AlN, complex formed by a Ti-on-Al substitution and the H interstitial, charge +1, spin 1/2, about Cs symmetry, nucleus: N with 1 H at 1.03 Å, 3 Al at 1.96 to 1.98 Å and 1 Ti at 2.14 Å, 2.14 Å from the atom with the most spin | r2SCAN on HSE06 geometries (remark: this charge is never the stable one; in a test radical the isotropic part was over 25% off the all-electron value) | isotropic ¹⁴N hyperfine coupling a -0.77 MHz | axial ¹⁴N hyperfine coupling b (A∥ = a + 2b) 1.07 MHz